Q: What does HSE06 give for C1 P1 Ti2 (P6$_{3}$/mmc)?
A: The theoretical bandgap energy is 0.00 eV.

Q: What does HSE06 give for Ge1 In1 La1 (C2/m) (remark: doubtful: it includes the strain energy of another functional's geometry)?
A: The heat of formation is -0.68 eV/atom.

Q: What does B3PW91 give for hexagonal cadmium sulfide (+2% [0001] uniaxial strain, lateral dimensions fixed)?
A: The theoretical direct band gap is 2.424 eV.
As measured, unstrained CdS (greenockite, P63mc) has a band gap of 2.4 eV.

Task: estimate the r2SCAN result for Ge1 Zn3 (Pm-3m).
Answer: density 7.162 g/cc, mean nearest-neighbour (NN) spacing 2.803 Å, a 3.965 Å and avg. NN distance at the Zn site (12 neighbors) 2.803 Å

Task: estimate the r2SCAN result for Ca1 In2 Mg1 (Fm-3m).
Answer: cell volume per atom 25.2 Å³/atom

Task: estimate the r2SCAN result for ordered Mg$_{0.5}$Hg$_{0.5}$Te (P-4m2).
Answer: polycrystalline shear wave velocity 1.540 km s⁻¹ and θ$_{D}$^el 158.0 K

Task: estimate the HSE06 result for Al2 Mg2 Ni1 Pd3 (I4mm).
Answer: density of states within about 0.4 eV of the Fermi energy 0.328 states/eV per atom, maximum phonon frequency at Γ (simulation cell) 320.4 cm^-1 and mixing energy relative to MgNi$_{2}$Al and MgPd$_{2}$Al in the P4/mmm structure 11.74 meV atom⁻¹

Q: What does PET-OMat-S (machine-learned potential) give for Cu3 Rh2 (I4/mmm) (8 GPa)?
A: The cell volume per atom is 12.3 Å³/atom.

Task: estimate the DD-r2SCANH result for Ca4 N1 P1 Te1 (Cmcm) (constrained to the Ca$_{4}$NAsTe lattice).
Answer: theoretical direct band gap 2.204 eV

Task: estimate the r2SCAN result for ordered ZnS$_{0.5}$Te$_{0.5}$ (C2).
Answer: a 5.772 Å, cell parameter along the b axis 5.769 Å, unit cell dimension c 5.728 Å, density 5.057 g/cc, mean nearest-neighbour (NN) spacing 2.445 Å and average distance from Te to its 4 nearest neighbors 2.600 Å

Task: estimate the PBEsol result for Al2 Pt1 Rh1 (Cmmm).
Answer: heat of formation -1.01 eV/atom

Q: What does PBEsol give for Hg6 Te7 Zn1 (R3m) (remark: without LO-TO splitting)?
A: The ω$_{max}$(Γ) is 177 cm^-1.

Q: What does WC give for LiGeSb (P63mc)?
A: The density of states within about 0.2 eV of the Fermi energy is 0.156 states/eV per atom.

Task: estimate the HISS result for alpha-selenium dioxide (shear strain of +1.5% between the [110] and [001] directions).
Answer: theoretical direct band gap 6.123 eV

Task: estimate the SevenNet-0 (machine-learned potential) result for Hf2 O1 Zr2 (P4/mmm).
Answer: bulk modulus B 155 GPa

Q: What does optB86b-vdW give for YNb2B6 (P6/mmm)?
A: The density of states within about 0.2 eV of the Fermi energy is 0.239 states/eV per atom.

Q: What does MACE-MPA-0 (machine-learned potential) give for ordered Cd$_{0.5}$Zn$_{0.5}$S$_{0.25}$Se$_{0.75}$ (P3m1)?
A: The bulk modulus B is 49 GPa.

Q: What does PET-OMAD-S (machine-learned potential) give for Rh3Ag2Sb (P-3m1) (+1.2% biaxial strain in the (0001) plane)?
A: The strain energy is 4.623 meV atom⁻¹ and the average in-plane stress (tensile positive) is 3.950 GPa.

Task: estimate the r2SCAN result for ScGa4AlSb6 (P3m1) (remark: without LO-TO splitting).
Answer: ω$_{max}$(Γ) 318 cm^-1

Q: What does PET-OMat-S (machine-learned potential) give for Cu2 Se1 Sn1 Te3 Zn1 (Cm)?
A: The heat of formation is -0.27 eV/atom.

Q: What does r2SCAN+D3(BJ)-ATM give for ordered Mg$_{0.75}$Zn$_{0.25}$Se$_{0.25}$Te$_{0.75}$ (R3m)?
A: The cell volume per atom is 30.1 Å³/atom.

Q: What does DD-RSH-CAM give for ordered In$_{0.75}$Al$_{0.25}$P$_{0.75}$As$_{0.25}$ (Pmm2)?
A: The theoretical direct band gap is 1.580 eV.

Task: estimate the optB88-vdW result for CaPb2Br6 (R-3m).
Answer: heat of formation -1.63 eV/atom

Task: estimate the HSE06 result for Pt2CuAl (P4/mmm) (remark: doubtful: it includes the strain energy of another functional's geometry).
Answer: heat of formation -0.85 eV/atom

Q: What does PET-MAD-S 1.6 (machine-learned potential) give for Al1 B3 P4 (R3m)?
A: The lowest zone-centre optic mode frequency (negative when imaginary) is 108.9 cm^-1.

Q: What does optB88-vdW give for Cd1 Pb2 Se4 Sn1 (R3m)?
A: The effective mass of electrons is 0.14 m₀.

Task: estimate the DD-RSH-CAM+SOC result for La1 Mo1 N3 (Pmc2$_{1}$) (+1.6% [010] uniaxial strain, lateral dimensions fixed).
Answer: theoretical bandgap energy 1.67 eV

Q: What does r2SCAN give for Cd1 Li1 Na1 O2 (C2/m) ((001) biaxial strain, ε = +1.5%)?
A: The cell volume per atom is 13.1 Å³/atom.

Task: estimate the r2SCAN result for Sc2MnOs2Sn (P-3m1).
Answer: heat of formation -0.29 eV/atom

Q: What does r2SCAN give for Cd4 Mg2 Se7 Zn1 (R3m)?
A: The heat of formation is -0.96 eV/atom.

Q: What does LDA give for GeSe2 (P41212) (remark: without LO-TO splitting)?
A: The ω$_{max}$(Γ) is 290 cm^-1.

Q: What does r2SCAN give for ferroelectric orthorhombic hafnium oxide (under uniaxial strain of -4.5% in the [001] direction) (remark: without LO-TO splitting)?
A: The ω$_{max}$(Γ) is 763 cm^-1.
As measured, unstrained HfO2 (monoclinic, P21/c) has a highest zone-centre phonon of 774 cm⁻¹ (highest Raman-active mode, Raman spectroscopy).